Simulation summary

Within DFT (LDA), ScRu2Ga2 (P4/mbm) is found to have an electronic density of states near the Fermi level (within about 0.4 eV) of 0.422 states/eV per atom.

Sn3IrLa (No. 107) was studied in DFT (r2SCAN), where its a-axis length equals 4.797 Å, its c equals 10.97 Å, its calculated density equals 9.036 g/cm³, its nearest-neighbor distance averaged over all atoms equals 2.755 Å and its shortest interatomic distance d_min equals 2.543 Å.

The Al_Mo^{0} defect in AlMo2 (No. 164) (27-site supercell) was studied in HISS, where its electronic density of states near the Fermi level (within about 0.4 eV) equals 0.345 states/eV per atom.

Within LAK, the Sb_Sr^{0} defect in Sr4Sb3 (No. 220) (28-site supercell) is found to have an electronic density of states near the Fermi level (within about 0.4 eV) of 0.556 states/eV per atom.

a (1 0 0)-oriented CoIr8 surface (No. 139) (8.0-Å-thick slab) was studied in r2SCAN+rVV10 (remark: doubtful: it includes the strain energy of another functional's geometry), where its surface energy γ equals 3.44 J/m^2.

Within hybrid DFT (HSE06), the V_Zr^{0} defect in ZrHf2C3 (No. 12) (relative to the pure elements, supercell of 24 atoms) (remark: doubtful: it includes the strain energy of another functional's geometry) is found to have an energy of formation of 10.94 eV.

a (11-20)-oriented SnTa4C2P surface (No. 187) (4.9-Å-thick slab) was studied in r2SCAN+SOC (remark: doubtful: it includes the strain energy of another functional's geometry), where its surface energy γ equals 2.29 J/m^2.

Within DFT (LDA), Fe5Co (P-1) is found to have an electronic density of states near the Fermi level (within about 0.4 eV) of 0.711 states/eV per atom, a spin polarization near EF of -12.16 % and a largest atomic spin magnetic moment of 2.611 μB.

Within DFT (PBEsol), the (001) surface of Ba2AgO4 (I4/mmm) (19.3 Å film) is found to have an electronic density of states near the Fermi level (within about 0.2 eV) of 0.297 states/eV per atom.

GaNi2Hf2 (No. 127) was studied in PBEsol+DMFT, where its highest long-lived on-site d-electron moment in the paramagnetic (PM) phase equals 0.036 μB, its largest instantaneous d-shell moment m_inst equals 1.032 μB and its quasiparticle mass enhancement 1/Z equals 1.079.

a (11-20)-oriented ordered In0.2Ga0.8P surface (No. 160) (5.9-Å-thick slab) was studied in DFT (LDA) (remark: doubtful: it includes the strain energy of another functional's geometry), where its surface energy γ equals 0.96 J/m^2.

Within SevenNet-0 (machine-learned potential), PtCo4Ni3 (Pmm2) is found to have a cell volume per atom of 11.6 Å^3/atom.

Within PET-MAD-S 1.6 (machine-learned potential), the Ti_Ta^{0} defect in NbTaTi2C3 (No. 160) (relative to the pure elements, supercell of 28 atoms) is found to have an energy of formation of -0.52 eV.

Within SOGGA, the Ge_Ga defect in GaAgPt2 (No. 123) (substitution level 1/8) (remark: doubtful: it includes the strain energy of another functional's geometry) is found to have a substitution energy of 0.74 eV.

A neutral Au vacancy (site 1 of 2) in Nb13Au3 (Pmmm) (32-atom cell, Nb-rich) was studied in hybrid DFT (HSE06) (remark: doubtful: it includes the strain energy of another functional's geometry), where its energy of formation equals 3.31 eV.

a (1 0 0)-oriented CuLaO3 surface (No. 57) (8.0-Å-thick slab) was studied in SevenNet-l3i5 (machine-learned potential), where its surface energy γ equals 0.70 J/m^2.